First-principles data

Task: estimate the PBEsol on HSE06 geometries result for a nitrogen substitutional on oxygen paired with a nitrogen substitutional on oxygen in monoclinic zirconia in P21/c, no. 14 (charge +2, spin 1, on the O site with 3 Zr at a mean 2.09 Å and the O site with 3 Zr at a mean 2.09 Å, about C1 symmetry, nucleus: Zr with 5 O at 2.03 to 2.17 Å and 2 N at 2.23 to 2.38 Å, 2.23 Å from the atom with the most spin) (remark: the ground state is unsure; the sign means little, as η is near 1).
Answer: quadrupole interaction constant eQV_zz/h for zirconium-91 38.5 MHz

Task: estimate the r2SCAN result for a Zn atom (bonded to 4 O; 3.86 Å from the defect) at an O vacancy (charge +2; the missing O was bonded to 1 In, 1 Ga and 2 Zn; nearest metals Zn at 2.1 Å, Zn at 2.3 Å, Ga at 2.3 Å, In at 2.6 Å and Ga at 2.9 Å) in amorphous In-Ga-Zn-O (In:Ga:Zn = 1:1:4) (remark: not checked against measurements; a learned potential made the glass; without the cell's charged background, about 0.2 eV higher per unit of positive charge; with the core hole its sign may differ).
Answer: Zn 1s binding energy shift without final-state effects, relative to the Zn average in the defect-free film -0.25 eV and initial-state Zn 1s core-level shift (CLS) from the same atom's binding energy in the pristine structure -0.11 eV

Q: What does r2SCAN+rVV10 give for C on Ga's site in GaAlSb2 in P-4m2 (an ordered alloy) (remark: this charge state isn't settled)?
A: The Bader charge of the C atom in charge state +1 is -1.11 e.

Task: estimate the HSE06 (partly with r2SCAN force constants) + T-matrix and Boltzmann transport result for cobalt at an interstitial site in corundum (alumina) (defect conc. 1E20/cm3, q = +1, 2 unpaired e⁻, directional avg., excl. free-carrier scattering) (remark: the same calculation in r2SCAN missed its lab check on dopants that give free carriers; the defect's scattering is probably a little low; leaves out scattering by the defect's spin or reorientation).
Answer: κ_L at 200 K 48.1 W m-1 K-1, κ_L at 400 K 21.3 W m-1 K-1 and κ_L at 600 K 14.4 W m-1 K-1

Q: What does DD-RSH-CAM give for a rhodium substitutional on titanium in cubic perovskite strontium titanate (remark: less sure for a partly filled d or f shell)?
A: The (1+/0) defect level above the top of the valence band is 1.26 eV, the (1+/0) defect level below the bottom of the conduction band is 3.01 eV, the (0/1−) defect level above the top of the valence band is 1.53 eV and the (0/1−) defect level below the bottom of the conduction band is 2.74 eV.

Task: estimate the PBEsol ΔSCF on r2SCAN+rVV10 geometries result for a C atom (in C3H8O2V; bonded to H, O and 2 C) of the adsorbed product of the step O-VO(OiPr)2* → O-VHO(OiPr)* + Me2C=O (earlier: VO(OiPr)3 binds at O-H and loses OiPr as iPrOH) on (101) surface of α-cristobalite SiO2 with a single-silanol density of 4.9 nm⁻² (adsorbed at a surface density of 0.61 × 10¹⁴ per cm²) (remark: not checked against measurements; the product may have lower forms).
Answer: core-level C 1s binding-energy shift (relative to C bonded to H, O and 2 C in gaseous VO(OiPr)3) 0.20 eV

Q: What does ωB97X-D3(BJ) give for gaseous Mo(vtms)(CO)5 (name: pentacarbonyl(vinyltrimethylsilane)molybdenum)?
A: The zero-point vibrational energy (ZPVE) is 5.418 eV.

Task: estimate the r2SCAN+rVV10 result for a surface Pt atom (bonded to 9 Pt, and to C of the adsorbate; 0.2 Å above the adsorbate-free surface's top heavy atom; one of 2 alike) beside intact adsorbed C2H4 on bare (111)-oriented platinum surface (adsorbed at a surface density of 0.94 × 10¹⁴ per cm²).
Answer: smallest bond length d(Pt–Pt) 2.73 Å, longest Pt-Pt bond distance 2.90 Å and Pt(surface)-C(adsorbate) bond distance 2.09 Å

Task: estimate the PBE0-D3(BJ)//ωB97X-D3(BJ) result for the gas-phase ligand exchange TaHI4 + BH3 → TaH2I3 + BH2I (remark: not checked against measurements).
Answer: 298 K reaction enthalpy 59.4 kJ/mol

Task: estimate the PBE0-D3(BJ)//ωB97X-D3(BJ) result for the gas-phase dissociative electron attachment e⁻ + Ti(tBu)(OMe)3 → Ti(tBu)(OMe)2 + OCH3⁻ (remark: not checked against measurements).
Answer: thermochemical threshold at 0 K 2.91 eV

Q: What does HSE06 on r2SCAN+rVV10 geometries give for Pbcn-phase HfO2 with La substituting 6.25% of the cations, compensated by O vacancies at 1.56% of O sites (epitaxially strained to the (111) plane of the polar phase at +3% biaxial strain, in its own lowest-energy orientation, single Hf30La2O63 SQS) (remark: not checked against measurements)?
A: The energy relative to the polar orthorhombic Pca2_1 film is -1.9 meV per formula unit.

Task: estimate the r2SCAN result for a freestanding [100]-oriented nanowire, 0.93 nm in diameter, of W2N (ditungsten nitride) in I41/amd, no. 141 (24 atoms per unit cell, composition W16N8).
Answer: fraction of bulk bonds broken in the ideal cut (bond cutoff 2.53 Å) 17 % and fraction of atoms with CN < CN_bulk in the ideal bulk-truncated structure 50 %

Q: What does r2SCAN give for hydrogen at an interstitial site in alpha-tin monoxide (charge +1, C1 but nearly Cs symmetry, local vibrational mode: the 2nd highest of 3, a bend or wag of H across its bond to O) (remark: the structure may be metastable in r2SCAN)?
A: The Δω_harm (H→D at the defect) is -295.8 cm^-1 and the H/D wavenumber ratio in the harmonic approximation on deuteration of the defect is 1.400.

Q: What does HSE06 on r2SCAN geometries give for interstitial oxygen at the 90° Shockley partial with an gallium core in GaAs (gallium arsenide) in F-43m, no. 216 (Burgers vector 1/6⟨112⟩, line along ⟨110⟩, glide plane (111), core structure: glide set, with the double-period reconstruction, one defect per 16.0 Å of line) (remark: not checked against measurements)?
A: The most stable charge state at the dislocation core with the Fermi level at mid-gap is 2 e, the equilibrium charge state q in the bulk for E_F = E_VBM + E_g/2 is 0.00 e and the charge transition level ε(0/-2) in the bulk, relative to the VBM is 1.26 eV.

Q: What does HSE06 on r2SCAN geometries give for an O atom (bonded to 2 In and 1 Zn; 3.09 Å from the defect) at interstitial H (charge -1; as H on metal; nearest metals Zn at 1.7 Å, In at 2.0 Å, Zn at 2.7 Å, In at 2.8 Å and Zn at 2.9 Å) in amorphous In-Zn-O with In:Zn = 1:2 (remark: such values missed their lab check; a learned potential made the glass; usually not the lowest form at this charge; includes a lasting rearrangement of the glass)?
A: The C_Q(¹⁷O) is 3.54 MHz.

Task: estimate the r2SCAN+rVV10//rev-vdW-DF2 result for the reaction Ni(tmeda)(C2H5)Cl* → Ni(tmeda)Cl* + C2H5* on Al-terminated NiAl(100) (tmeda: tetramethylethylenediamine) (remark: the same calculation in rev-vdW-DF2 missed its lab check; a bond is so stretched that an adsorbate may be little more than its pieces; a pose with a barely broken bond is lower; no saddle, as the path falls straight to the products).
Answer: ΔE_max of the proposed path vs. adsorbed reactant 0.05 eV

Q: What does DD-RSH-CAM give for a manganese substitutional on silicon in ZrSiO4 (zirconium silicate) in I41/amd, no. 141 (remark: the carriers may be the host's own; a charge may not be stable; this method missed its lab check)?
A: The highest stable charge state is 3 e.

Q: What does G0W0@ωB97X-D3(BJ)//ωB97X-D3(BJ) give for gaseous InBr3(OMe2) (name: tribromo(dimethyl ether)indium) (remark: not checked against measurements)?
A: The binding energy of occupied level 14, counted from the highest, with levels of like energy grouped is 22.7 eV, the binding energy of occupied level 15, counted from the highest, with levels of like energy grouped is 23.2 eV, the binding energy of occupied level 16, counted from the highest, with levels of like energy grouped is 23.7 eV, the binding energy of occupied level 17, counted from the highest, with levels of like energy grouped is 24.8 eV, the binding energy of occupied level 18, counted from the highest, with levels of like energy grouped is 25.4 eV and the binding energy of occupied level 19, counted from the highest, with levels of like energy grouped is 25.5 eV.

Task: estimate the r2SCAN+rVV10 with HSE06 band edges result for an iodine substitutional on antimony in zincblende aluminum antimonide (best-case growth conditions for incorporation, μ_I = -1.06 eV and μ_Sb = -0.48 eV with the elemental standard states as zero) (remark: not checked against measurements).
Answer: defect formation enthalpy with the Fermi energy at midgap 2.26 eV

Q: What does PBEsol give for Co on Ge's site in diamond-cubic Ge in Fd-3m (neutral, 1 unpaired electron) (remark: from a small supercell, whose images affect the defect strongly; the host's gap nearly or wholly closes in this functional; sensitive to a small gap between the defect's levels)?
A: The on-site force constant of Co along the softest direction is 12.6 eV/Å², the middle eigenvalue of the on-site force-constant matrix of Co is 12.6 eV/Å² and the Co self-force constant along the stiffest principal axis is 13.9 eV/Å².

Q: What does DD-PBE0 on HSE06 geometries give for Ga on Hf's site next to Ti on Hf's site in HfZrO4 in Pc (polar orthorhombic phase, Hf and Zr in alternate (001) planes, charge 0, spin 1/2, about C1 symmetry, nucleus: Ga with 4 O at 1.90 to 1.97 Å, part of the defect, 2.81 Å from the atom with the most spin) (remark: a lower, rearranged state exists)?
A: The ⁶⁹Ga quadrupolar coupling constant C_Q is 22.9 MHz and the atomic spin population (Voronoi partitioning) is 0.000 electrons.

Task: estimate the HISS result for Hf on Si's site near the interface of monoclinic HfO2(001) on amorphous SiO2 (1.6 Å into the amorphous SiO2 from interface 2, at a site bonded to 4 O) (remark: one site in one model; includes a wider rearrangement of the stack; the same calculation in HSE06 missed its lab check).
Answer: 0/-1 transition energy with respect to the valence-band top of monoclinic HfO2 6.31 eV

Task: estimate the HSE06 result for N on O's site next to N on O's site in rutile SnO2 in P42/mnm (charge -1, spin 1/2, about Cs symmetry, nucleus: Sn with 1 N at 2.01 Å and 5 O at 2.09 to 2.10 Å, 3.57 Å from the atom with the most spin).
Answer: atomic spin population (Voronoi partitioning) -0.001 electrons, s-orbital spin population in the atom's PAW sphere -0.001 electrons and local p-channel spin population (PAW-sphere projection) -0.001 electrons

Q: What does HSE06 on r2SCAN geometries give for an extra Ni atom in methyl-doped organosilicate glass (SiCOH) at one CH3 to three Si (E_F halfway between the valence and conduction band edges) (remark: not checked against measurements; the glass is a bond-switching model; a higher charge may be more stable)?
A: The ground-state charge state is 1 e.